Calculations on Rh₃O₄F (No. 8) with r2SCAN yield a total magnetic moment per atom of 0.00 μB/atom.